When GdInO3 [C2/m] is calculated with PBE, the average distance d_avg from Gd to the 6 nearest atoms is 2.357 Å.